DFT results

According to r2SCAN+rVV10, the reaction [C2H5O]* + Ru(tmm)(CO)3 → [C2H5O]Ru(tmm)(CO)2* + CO (Ru(tmm)(CO)3 = tricarbonyl(trimethylenemethane)ruthenium) at a full inhibitor layer of ethanol (bound by EtOH → C2H5O* + ½ H2; 6.7 per nm²) on clean TiN(100) surface (cell footprint 1.78 nm²) (remark: not checked against measurements; from a constrained structure, not a true saddle; its electronic state is in doubt) has an activation energy from the adsorbed state of 5.25 eV.